We ran DD-PBE0 on F on O's site in amorphous In-Ga-Zn oxide (In:Ga:Zn = 3:2:1) (at an O site originally bonded to Ga at 2.00 Å, In at 2.15 Å, In at 2.17 Å, In at 2.23 Å) (remark: a learned potential made the glass; not checked against measurements; one site in one model) and found that its Fermi level, counted upwards from the conduction band minimum, at which the ion takes two electrons and parts into a neutral O vacancy and a distant ion (charge +1) is 0.57 eV.
We ran HISS on the fluorine-on-oxygen substitutional defect in amorphous indium-gallium-zinc oxide (In:Ga:Zn molar ratio of 3:1:1) (O site with Ga–O = 1.87 Å and In–O = 2.18, 2.25, 2.30 Å before defect formation) (remark: a learned potential made the glass; not checked against measurements; one site in one model) and found that its Fermi level, counted upwards from the conduction band minimum, at which the ion takes two electrons and parts into a neutral O vacancy and a distant ion (charge +1) is 0.41 eV.
We ran r2SCAN on the fluorine-on-oxygen substitutional defect in InGaZnO4 (amorphous) (first shell of the O site before the defect is introduced: Ga at 1.82 Å, Zn at 2.01 Å, In at 2.11 Å) (remark: a learned potential made the glass; not checked against measurements; one site in one model; includes a lasting rearrangement of the glass) and found that its Fermi level, counted upwards from the conduction band minimum, at which the ion takes two electrons and parts into a neutral O vacancy and a distant ion (charge +1) is 0.55 eV.
We ran DD-PBE0 on Cl on O's site in amorphous In-Ga oxide (In:Ga = 3:1) (at an O site originally bonded to Ga at 1.81 Å, Ga at 1.99 Å, In at 2.10 Å) (remark: a learned potential made the glass; not checked against measurements; one site in one model) and found that its Fermi level, counted upwards from the conduction band minimum, at which the ion takes two electrons and parts into a neutral O vacancy and a distant ion (charge +1) is 0.22 eV.
We ran HSE06 on the fluorine-on-oxygen substitutional defect in amorphous indium-gallium-zinc oxide (In:Ga:Zn molar ratio of 2:1:1) (O site with Zn–O = 1.98 Å and In–O = 2.07, 2.15, 2.28 Å before defect formation) (remark: a learned potential made the glass; not checked against measurements; one site in one model) and found that its Fermi level, counted upwards from the conduction band minimum, at which the ion takes two electrons and parts into a neutral O vacancy and a distant ion (charge +1) is 0.50 eV.
When fluorine incorporated in place of oxygen in an amorphous In-Zn-O network (In-to-Zn ratio of 1 to 5) (O site originally coordinated by two Zn at 2.00 and 2.11 Å and two In at 2.15 and 2.21 Å) is calculated with HISS (remark: a learned potential made the glass; not checked against measurements; one site in one model), the Fermi level, counted upwards from the conduction band minimum, at which the ion takes two electrons and parts into a neutral O vacancy and a distant ion (charge +1) is 0.30 eV.
We ran r2SCAN on fluorine incorporated in place of oxygen in an amorphous Ga-Zn-O network (Ga-to-Zn ratio of 5 to 1) (in place of an O atom that had two Ga neighbors at 1.84 and 1.86 Å and one Zn neighbor at 2.03 Å) (remark: a learned potential made the glass; not checked against measurements; one site in one model; it settled at another place or with other bonds) and found that its Fermi level, counted upwards from the conduction band minimum, at which the ion takes two electrons and parts into a neutral O vacancy and a distant ion (charge +1) is 0.09 eV.
When fluorine incorporated in place of oxygen in an amorphous In-Zn-O network (In-to-Zn ratio of 5 to 1) (original O-site coordination: 1 Zn + 2 In at 1.93, 2.10 and 2.14 Å, respectively) is calculated with HSE06 (remark: a learned potential made the glass; not checked against measurements; one site in one model), the Fermi level, counted upwards from the conduction band minimum, at which the ion takes two electrons and parts into a neutral O vacancy and a distant ion (charge +1) is 1.51 eV.
We ran r2SCAN on the fluorine-on-oxygen substitutional defect in amorphous indium-gallium-zinc oxide (In:Ga:Zn molar ratio of 3:1:2) (O site originally coordinated by two Zn at 1.96 and 2.05 Å and two In at 2.11 and 2.31 Å) (remark: a learned potential made the glass; not checked against measurements; one site in one model) and found that its Fermi level, counted upwards from the conduction band minimum, at which the ion takes two electrons and parts into a neutral O vacancy and a distant ion (charge +1) is 1.19 eV.
We ran HISS on the fluorine-on-oxygen substitutional defect in amorphous indium-gallium-zinc oxide (In:Ga:Zn molar ratio of 1:3:2) (in place of an O atom that had two Ga neighbors at 1.82 and 1.83 Å and one Zn neighbor at 1.99 Å) (remark: a learned potential made the glass; not checked against measurements; one site in one model) and found that its Fermi level, counted upwards from the conduction band minimum, at which the ion takes two electrons and parts into a neutral O vacancy and a distant ion (charge +1) is -0.41 eV.
When fluorine incorporated in place of oxygen in an amorphous In-Ga-O network (In-to-Ga ratio of 1 to 2) (original O-site coordination: 1 Ga + 2 In at 1.78, 2.05 and 2.12 Å, respectively) is calculated with HISS (remark: a learned potential made the glass; not checked against measurements; one site in one model), the Fermi level, counted upwards from the conduction band minimum, at which the ion takes two electrons and parts into a neutral O vacancy and a distant ion (charge +1) is 0.00 eV.
We ran HSE06 (relaxed in HSE06) on Cl on O's site in amorphous Ga-Zn oxide (Ga:Zn = 2:1) (at an O site originally bonded to Ga at 1.87 Å, Ga at 1.90 Å, Ga at 1.94 Å) (remark: a learned potential made the glass; not checked against measurements; one site in one model) and found that its Fermi level, counted upwards from the conduction band minimum, at which the ion takes two electrons and parts into a neutral O vacancy and a distant ion (charge +1) is -0.17 eV.
When F on O's site in amorphous In-Ga-Zn oxide (In:Ga:Zn = 1:2:1) (at an O site originally bonded to Ga at 1.84 Å, Zn at 1.92 Å, In at 2.10 Å) is calculated with DD-PBE0 (remark: a learned potential made the glass; not checked against measurements; one site in one model; includes a lasting rearrangement of the glass), the Fermi level, counted upwards from the conduction band minimum, at which the ion takes two electrons and parts into a neutral O vacancy and a distant ion (charge +1) is 0.35 eV.
When F on O's site in amorphous In-Ga-Zn oxide (In:Ga:Zn = 1:3:6) (at an O site originally bonded to Ga at 1.87 Å, Zn at 1.97 Å, Zn at 2.05 Å, Zn at 2.05 Å) is calculated with HSE06 (remark: a learned potential made the glass; not checked against measurements; one site in one model; includes a lasting rearrangement of the glass), the Fermi level, counted upwards from the conduction band minimum, at which the ion takes two electrons and parts into a neutral O vacancy and a distant ion (charge +1) is 0.48 eV.
We ran HSE06 (relaxed in HSE06) on the chlorine-on-oxygen substitutional defect in amorphous indium-gallium-zinc oxide (In:Ga:Zn molar ratio of 10:1:1) (3-fold O site, pre-defect bonds to In of 2.01/2.12/2.14 Å) (remark: a learned potential made the glass; not checked against measurements; one site in one model; includes a lasting rearrangement of the glass) and found that its Fermi level, counted upwards from the conduction band minimum, at which the ion takes two electrons and parts into a neutral O vacancy and a distant ion (charge +1) is 0.49 eV.
We ran HISS on fluorine incorporated in place of oxygen in an amorphous In-Zn-O network (In-to-Zn ratio of 2 to 1) (O site originally coordinated by three In at 2.09, 2.22 and 2.25 Å and one Zn at 2.47 Å) (remark: a learned potential made the glass; not checked against measurements; one site in one model; includes a lasting rearrangement of the glass) and found that its Fermi level, counted upwards from the conduction band minimum, at which the ion takes two electrons and parts into a neutral O vacancy and a distant ion (charge +1) is 0.23 eV.
We ran DD-PBE0 on the fluorine-on-oxygen substitutional defect in amorphous indium-gallium-zinc oxide (In:Ga:Zn molar ratio of 5:1:6) (4-fold O site, pre-defect Zn–O distances 1.91/1.93/1.94/1.98 Å) (remark: a learned potential made the glass; not checked against measurements; one site in one model) and found that its Fermi level, counted upwards from the conduction band minimum, at which the ion takes two electrons and parts into a neutral O vacancy and a distant ion (charge +1) is 0.16 eV.
When F on O's site in amorphous In-Zn oxide (In:Zn = 1:3) (at an O site originally bonded to Zn at 1.97 Å, Zn at 1.99 Å, Zn at 2.06 Å, In at 2.22 Å) is calculated with HSE06 (relaxed in HSE06) (remark: a learned potential made the glass; not checked against measurements; one site in one model), the Fermi level, counted upwards from the conduction band minimum, at which the ion takes two electrons and parts into a neutral O vacancy and a distant ion (charge +1) is 0.97 eV.
We ran HISS on the fluorine-on-oxygen substitutional defect in amorphous indium-gallium-zinc oxide (In:Ga:Zn molar ratio of 2:3:1) (in place of an O atom that had two Ga neighbors at 1.84 and 1.85 Å and one In neighbor at 2.16 Å) (remark: a learned potential made the glass; not checked against measurements; one site in one model) and found that its Fermi level, counted upwards from the conduction band minimum, at which the ion takes two electrons and parts into a neutral O vacancy and a distant ion (charge +1) is 0.20 eV.
We ran HSE06 (relaxed in HSE06) on the fluorine-on-oxygen substitutional defect in Ga2O3 (amorphous) (3-fold O site, pre-defect bonds to Ga of 1.90/1.90/1.98 Å) (remark: a learned potential made the glass; not checked against measurements; one site in one model) and found that its Fermi level, counted upwards from the conduction band minimum, at which the ion takes two electrons and parts into a neutral O vacancy and a distant ion (charge +1) is 0.07 eV.
When fluorine incorporated in place of oxygen in an amorphous In-Ga-O network (In-to-Ga ratio of 2 to 1) (in place of an O atom that had two Ga neighbors at 1.92 and 1.94 Å and one In neighbor at 2.06 Å) is calculated with HSE06 (remark: a learned potential made the glass; not checked against measurements; one site in one model; includes a lasting rearrangement of the glass), the Fermi level, counted upwards from the conduction band minimum, at which the ion takes two electrons and parts into a neutral O vacancy and a distant ion (charge +1) is 0.73 eV.
When Cl on O's site in amorphous In-Ga oxide (In:Ga = 1:5) (mean over sites) is calculated with DD-PBE0 (remark: a learned potential made the glass; not checked against measurements; the sites that gave a value needn't be typical), the Fermi level, counted upwards from the conduction band minimum, at which the ion takes two electrons and parts into a neutral O vacancy and a distant ion (charge +1) is -0.01 eV.
We ran HISS on fluorine incorporated in place of oxygen in an amorphous Ga-Zn-O network (Ga-to-Zn ratio of 1 to 2) (O site with Ga–O = 1.89 Å and Zn–O = 1.96, 2.01, 2.02 Å before defect formation) (remark: a learned potential made the glass; not checked against measurements; one site in one model) and found that its Fermi level, counted upwards from the conduction band minimum, at which the ion takes two electrons and parts into a neutral O vacancy and a distant ion (charge +1) is 0.06 eV.